Computed values

## tetragonal SrTiO$_{3}$, titanium–oxygen divacancy (Va$_{\mathrm{Ti}}$–Va$_{\mathrm{O}}$), charge -1, spin 1/2, on the O site with 4 Sr and 2 Ti at a mean 2.49 Å, about C1 symmetry, nucleus: Sr with 12 O at 2.64 to 3.02 Å, 3.02 Å from the atom with the most spin
HSE06 results
remark: this charge is never the stable one; some of the distortion may be the host's own
quadrupole coupling eQVzz/h of ⁸⁷Sr: 26.6 MHz
field-gradient asymmetry η: 0.36
net spin on the atom (in its Voronoi cell): 0.000 electrons